Computed values

ZnMoO4 (C2/m)
functional: DFT-r2SCAN
distance to the next valence band: 0.00 eV

Sc2CoGe2 (C2/m)
functional: DFT-r2SCAN
electrons per atom (filled shells, Ge 4p): 3.2
band centre from the Fermi level (filled shells, Ge 4p): -3.19 eV

Zn2MnV3O8 (C2/m)
functional: r2SCAN+U
hole mass (at 7° from c): 2.0 m_e
hole mass (along b): 2.0 m_e
hole mass (at 7° from the normal to the bc plane): 12 m_e

Tl3CuZn2F9 (C2/m)
functional: DFT-r2SCAN
hole mass (at 19° from a): 1.9 m_e
hole mass (at 19° from the normal to the ab plane): 8.4 m_e
hole mass (along b): 8.5 m_e

Ba3S4I2 (C2/c)
functional: r2SCAN+rVV10
gap slope with pressure: 1.8 meV/GPa
calculated gap slope with log volume: -0.06 eV
calculated least direct gap slope with log volume: -0.47 eV
hydrostatic bulk modulus: 33.6 GPa

RbAgTiCl6 (P312)
functional: r2SCAN+rVV10
nearest neighbours (Ti–Cl): 2.35 Å
nearest neighbours (Ag–Cl): 2.72 Å
nearest neighbours (Rb–Cl): 3.22 Å

TlGe2VBr8 (P-3)
functional: r2SCAN+U+rVV10
electron density of states mass: 15 m_e
effective density of conduction states at 300 K: 1.5e+21 per cm³
distance to the next conduction band of its spin: 1.26 eV
hole mass: 4.1 m_e
hole density of states mass: 10 m_e
effective density of valence states at 300 K: 8e+20 per cm³

HfIn2 (Cmmm)
functional: DFT-r2SCAN
plasma frequency: 3.88 eV
rms Fermi velocity: 6.32 ×10⁵ m/s
resistivity times mean free path: 21.7 ×10⁻¹⁶ Ω m²
lowest plasma frequency: 3.17 eV
highest plasma frequency: 4.20 eV
resistivity times mean free path along best axis: 17.9 ×10⁻¹⁶ Ω m²

Ca3YRh8 (R3m)
functional: DFT-r2SCAN
reflectance (450 nm): 57 %
reflectance (550 nm): 67 %
reflectance (633 nm): 74 %
reflectance (650 nm): 74 %

C4H7N2O3PZn (P212121)
functional: DFT-r2SCAN
r2SCAN gap without the coupling: 5.13 eV

Ti2CrNi (P4/mmm)
functional: DFT-r2SCAN
resistivity times mean free path along worst axis: 11.9 ×10⁻¹⁶ Ω m²
spin polarisation of current: -19 %

V2GaC MAX phase
functional: DFT-r2SCAN
shear modulus: 132 GPa
Young's modulus: 321 GPa
Poisson ratio: 0.22
density: 6.48 g/cm³
hydrostatic bulk modulus: 189 GPa
universal anisotropy index: 0.18
measured: density = 6.39 g/cm³ (theoretical density from lattice parameters)

La5Pd (Cmmm)
functional: DFT-r2SCAN
mean Bader charge (La): 0.36 e
mean Bader charge (Pd): -1.79 e

NiH6I2 (C2/m)
functional: r2SCAN with spin–orbit coupling
valence spin splitting: 0.00 meV
valence spin splitting coefficient α: 0.00 eV Å
conduction spin splitting: 0.00 meV
conduction spin splitting coefficient α: 0.00 eV Å

Sn5AsP4 (Immm)
functional: DFT-r2SCAN
mean Bader basin volume (Sn): 20.0 Å³
mean Bader basin volume (As): 24.6 Å³
mean Bader basin volume (P): 23.5 Å³

Ca3ScIn12 (P4/mmm)
functional: DFT-r2SCAN
states at the Fermi level: 0.41 per eV per atom